Simulation summary

| Compound | Functional | Remark | Result |
|---|---|---|---|
| Si(110) covered by ScH2 | r²SCAN with HSE06 band edges | this method failed its lab check | electron barrier 0.45 eV; hole barrier 0.67 eV |
| TiN(001)/rock salt-type KCl(001) interface | r²SCAN+rVV10 with HSE06 band edges | - | electron barrier 1.77 eV |
| P-6m2 TaN(10-10) on P21/c SrBiO3(010) | r²SCAN+rVV10 with HSE06 band edges | this method failed a lab check: a barrier's change between two metals on one substrate | electron barrier -0.21 eV; hole barrier 1.30 eV |
| film of Pm-3m TmIn3(100) on Aea2 Si2CN4(100) | r²SCAN+rVV10 with HSE06 band edges | this method failed a lab check: a barrier's change between two metals on one substrate; 4f levels left out | electron barrier 2.72 eV; hole barrier 3.05 eV |